First-principles data

ordered Ga0.125Al0.875N (space group Cm), argon at an interstitial site (Ar(i)), an ordered alloy, with the pure elements as reservoirs by HSE06 (remark: a lower state may be missing; the guest may have taken a host atom's site; not checked against measurements) -> defect formation energy at the valence band maximum (q = +3) 6.48 eV
4H-carborundum, vacant carbon site neighboring vanadium incorporated on the silicon sublattice, on the hexagonal site of C and the hexagonal site of Si, net spin 2 μB at charge +1 and 1 μB at charge 0 by HISS (remark: the spin is unsure; such values missed their lab check) -> photon energy of vertical emission on electron capture at charge +1, if radiative 1.26 eV, E_opt (vertical), electron photoionization to the conduction band from charge 0 2.40 eV, vertical emission energy for radiative hole capture at charge state 0 1.29 eV, vertical photoionisation energy for hole release from charge state +1 2.42 eV
hexagonal Al0.75Sc0.25N (layered, basal planes fixed flat) with site occupancies of 2.08% Si (cation) and 2.08% C (anion), stress-free, one quasi-random Al35Sc12SiCN47 cell by LDA (remark: not checked against measurements) -> total energy difference with respect to the wurtzite phase 80.4 meV per formula unit
α-Al2O3 (space group R-3c), Pt on Al's site, charge -1, spin 1, about C3 symmetry, nucleus: O with 4 Al at 1.85 to 1.99 Å, 4.8 Å from the atom with the most spin, mean of 3 alike by HSE06 -> principal component of A(¹⁷O) with the smallest absolute value -1.13 MHz, intermediate-magnitude principal value of the ¹⁷O hyperfine tensor -1.15 MHz, largest-magnitude principal value of the ¹⁷O hyperfine tensor -2.51 MHz, core-polarization contribution to the ¹⁷O isotropic hyperfine coupling constant 0.28 MHz
amorphous HfO2 with 6.7 OH groups/nm², S atom (bonded to 2 O, and to O of the surface) of intact adsorbed SO2, coverage 0.84 per nm² by PBEsol ΔSCF on r2SCAN+rVV10 geometries (remark: not checked against measurements; one small patch, and a learned potential made the glass) -> S 2p3/2 binding energy shift relative to S bonded to 2 O in gas-phase SO2 -3.57 eV
cubic Y2O3 (space group Ia-3), Ge on Y's site next to N on O's site, charge +1, spin 1/2, on the Y site with 6 O at a mean 2.28 Å, about C1 symmetry, nucleus: N with 1 Ge at 1.86 Å and 3 Y at 2.54 to 2.64 Å, part of the defect and with the most spin by r2SCAN on HSE06 geometries (remark: in a test radical the isotropic part was over 25% off the all-electron value) -> isotropic ¹⁴N hfcc 47.9 MHz, nitrogen-14 anisotropic hyperfine parameter (A∥ − a)/2 37.8 MHz
the gas-phase protolysis MoCp2Cl2 + CH3OH → Mo(CH3O)CpCl2 + CpH by transition-state theory with Eckart tunneling on ωB97M-V//ωB97X-D3(BJ) (remark: this method missed its lab check on rates; needs a change of spin, so may be far slower; another path, which needs no crossing of spins, may set the rate) -> log10 of the high-pressure rate constant k∞ (cm³ molecule⁻¹ s⁻¹) on the triplet potential energy surface at T = 100 °C -28.5, log10 of the high-pressure rate constant k∞ (cm³ molecule⁻¹ s⁻¹) on the triplet potential energy surface at T = 200 °C -25.5, log10 of the high-pressure rate constant k∞ (cm³ molecule⁻¹ s⁻¹) on the triplet potential energy surface at T = 300 °C -23.5, log10 of the high-pressure rate constant k∞ (cm³ molecule⁻¹ s⁻¹) on the triplet potential energy surface at T = 400 °C -22.1
α-cristobalite SiO2(101) with 4.9 single silanols per nm², band of the bend of OH bonded to Si (mixed with the Si-O stretch of OH bonded to Si; motion of the slab's own bonds; 2 modes per cell) at the reacting site before the step O-HfBr3* + H → O-HfBr2* + HBr (earlier: HfBr4 binds at O-H and loses Br as HBr), 1.6 nm² cell by r2SCAN+rVV10 (remark: less sure, as it couples to atoms that were held) -> participation of the named motion in the band 61 %
alpha-gallium mononitride, hydrogen at an interstitial site neighboring silicon incorporated on the gallium sublattice (H(i)–Si(Ga)), net spin 1 μB at charge +1 and 0 μB at charge 0 by r2SCAN (remark: one charge is never the lowest (negative U); the pair isn't bound at some charges) -> generalized coordinate change ΔQ, charge states +1/0 1.84 amu^½ Å, maximum ionic displacement between the +1 and 0 charge states 0.24 angstrom
the reaction SiH2I2* → SiHI2* + H* on Si-terminated MnP-type RhSi(011) (axes b < a < c) precovered with 4.4 PF3 per nm², 1.58 nm² cell by optB88-vdW//rev-vdW-DF2 (remark: the same calculation in rev-vdW-DF2 missed its lab check on clean surfaces' barriers) -> activation barrier relative to the adsorbed reactant 0.90 eV, activation energy of the reverse reaction from the separately adsorbed products 0.99 eV, transition-state energy referenced to the vapor-phase reactant 0.37 eV
w-aluminium nitride, titanium incorporated on the aluminum sublattice neighboring gallium incorporated on the aluminum sublattice (TiAl–GaAl), charge 0, spin 1/2, about C1 symmetry, nucleus: Ga with 4 N at 1.93 to 1.96 Å, part of the defect, 3.19 Å from the atom with the most spin by DD-PBE0 on HSE06 geometries (remark: the sign means little, as η is near 1) -> ⁶⁹Ga quadrupole coupling constant 6.65 MHz
PtSSe over PtS2 (S, Pt and Se planes from the bottom up) under AbC AcB-to-AbC BaC sliding, sites lettered from the bottom, anions in capitals, strained to a common lattice by optB86b-vdW (remark: not checked against measurements; sensitive to the choice of valence shells) -> interlayer adhesion energy in AbC AcB stacking 24.24 meV/Å², interlayer sliding barrier, starting from the AbC AcB stacking 27.85 meV per unit cell, sliding energy barrier per unit area, starting from AbC AcB stacking 2.506 meV/Å², interlayer sliding barrier, starting from the AbC BaC stacking 25.56 meV per unit cell, max. interlayer shear stress τ_max leaving AbC AcB stacking order 609 MPa
N2H4 on the bare InP(110) surface, coverage 0.68 per nm², intact by r2SCAN+rVV10 (remark: this method missed its lab check) -> adsorbate binding energy Eb (more negative = stronger binding) -1.37 eV
amorphous Ga-Zn oxide (Ga:Zn = 2:1), Ga atom (bonded to 4 O; 3.70 Å from the defect) at an O vacancy (charge +2; the missing O was bonded to 2 Ga and 2 Zn; nearest metals Ga at 2.1 Å, Ga at 2.3 Å, Zn at 2.4 Å, Zn at 2.7 Å and Ga at 3.6 Å) by r2SCAN (remark: not checked against measurements; a learned potential made the glass; without the cell's charged background, about 0.2 eV higher per unit of positive charge; with the core hole its sign may differ) -> initial-state ΔBE(Ga 1s) vs. the Ga mean in the defect-free film 0.09 eV, ΔEB(Ga 1s, initial state) with respect to the same site in the defect-free cell 0.07 eV
N-incorporated SiO2 on the polar surfaces of 4H-SiC, Si atom (bonded to 4 O at 1.61 to 1.75 Å; 2.5 Å from the defect's centre; 4.6 Å into the amorphous SiO2 from the interface at the Si face (0001) of 4H-SiC) at an O vacancy (charge +1; spin moment 1 μB; 5.4 Å into the amorphous SiO2 from the interface at the C face (000-1) of 4H-SiC) in a stack by r2SCAN ΔSCF on HSE06 geometries (remark: atoms' shifts narrowly missed their lab check; one small model of the interface; the mean of any spin-split line; the carrier is trapped on other atoms nearby; the frozen core made Si's shifts 12% too large in test molecules; not converged with the cell's size) -> Si 2p binding energy shift with respect to the same atom without the defect 1.34 eV
amorphous In-Ga-Zn-O (In:Ga:Zn = 3:2:1), In atom (bonded to 6 O; 3.84 Å from the defect) at an O vacancy (charge +2; the missing O was bonded to 1 In and 2 Ga; nearest metals In at 2.2 Å, Ga at 2.4 Å, Ga at 3.2 Å, In at 3.7 Å and Ga at 3.8 Å) by r2SCAN (remark: such values missed their lab check, which had only other elements; a learned potential made the glass) -> indium-115 quadrupolar coupling C_Q -139 MHz, EFG asymmetry parameter η 0.69
zero-bias MIM junction of FE ZrO2(001) (Pca2_1) with Ir(110) on both sides, 8 cation planes thick, fcc Ir strained to fit the film, abrupt single-domain model, polarization counted from cubic fluorite, polarized from bottom to top, with one O moved from the film's outermost layer into the electrode at the bottom interface, one per 80 Å², neutral cell, planes counted from the interface that the polarization points away from by r2SCAN+rVV10 (remark: not checked against measurements) -> layer-averaged cation Bader charge (cation layer 1) 2.57 e, layer-averaged cation Bader charge (cation layer 2) 2.68 e, layer-averaged cation Bader charge (cation layer 3) 2.68 e, layer-averaged cation Bader charge (cation layer 4) 2.68 e, layer-averaged cation Bader charge (cation layer 5) 2.68 e, layer-averaged cation Bader charge (cation layer 6) 2.68 e
Ge(110), with one F on each top Ge atom, etch step (*Ge)(*GeF)2GeF + NH3(g) → (*Ge)(*GeF)2Ge(NH2) + HF(g) (NH3 replacing F), 1.36 nm² cell by transition-state theory on HSE06-D3(BJ)//r2SCAN+rVV10 (remark: r2SCAN+rVV10 missed its lab check on barriers; the products lie above the transition state) -> log10 of the rate per vacant site in s⁻¹ for barrier crossing from the gas phase, 1 Torr and 250 °C 4.0, log10 of the rate per vacant site in s⁻¹ for barrier crossing from the gas phase, 1 Torr and 600 °C 3.1, log10 of the surface reaction rate constant in s⁻¹ at 25 °C, from the adsorbed state 2.8, log10 of the surface reaction rate constant in s⁻¹ at 250 °C, from the adsorbed state 6.7, log10 of the surface reaction rate constant in s⁻¹ at 600 °C, from the adsorbed state 8.7
Ru substituting for Mo at the (114)[1-10] symmetric tilt grain boundary in C11b MoSi2, one solute atom per 0.81 nm² by RPBE (remark: not checked against measurements; the fracture surfaces are metastable) -> free-surface minus interface segregation energy per solute atom (Rice-Wang, negative = embrittling), with the most stable site on either fracture surface -0.67 eV
reaction Cu(hfac)(cod)(g) + 2 AlH3(N(CH3)3)(g) → CuAl(s) + AlH2(hfac)(g) + cod(g) + 2 N(CH3)3(g) + 2 H2(g), cod: 1,5-cyclooctadiene, hfac: hexafluoroacetylacetonate by r2SCAN+rVV10//rev-vdW-DF2 (remark: this method missed its lab check, putting depositions too far uphill) -> electronic energy of reaction -1.34 eV, reaction free energy ΔG(T = 200 °C, pi = 1 bar for each gas) -3.40 eV, reaction free energy ΔG(T = 300 °C, pi = 1 bar for each gas) -3.80 eV, reaction free energy ΔG(T = 400 °C, pi = 1 bar for each gas) -4.19 eV
2H-MoSe2 (space group P63/mmc), Ce on Mo's site by r2SCAN+rVV10 -> nearest-neighbour Ce–Se distance, charge state -1 2.73 angstrom, Ce dopant offset from the lattice site at q = -1 0.01 angstrom
gold dialuminide (space group Fm-3m), titanium incorporated on the aluminum sublattice (TiAl), rich limits set by the pure elements or spontaneous vacancies, ignoring other compounds by optB86b-vdW on r2SCAN geometries (remark: not checked against measurements) -> Ti impurity formation energy in the Au-rich limit, referenced to bulk Ti -0.09 eV, Ti impurity formation energy in the Al-rich limit, referenced to bulk Ti 0.58 eV
intermediate in the insertion reaction AlCl3 + GeH2 → Al(GeH2Cl)Cl2 in the gas phase, singlet, with both the old and the new bonds by PW6B95-D3(BJ)//ωB97X-D3(BJ) (remark: not checked against measurements) -> enthalpy change from the free reactants at 298 K -124.1 kJ/mol
perovskite CaTiO3 supercell of 8 formula units with 1 Ti replaced by Mg and another 2 by Nb, lowest arrangement found, stress-free, space group P1 by r2SCAN+rVV10 (remark: not checked against measurements) -> ECoN(Ti) 5.8, max. Ti displacement from ideal site 0.12 angstrom, average Mg–ligand bond length 2.049 angstrom, shortest bond distance involving magnesium 2.030 angstrom, ECoN(Mg) 6, max. Mg displacement from ideal site 0.01 angstrom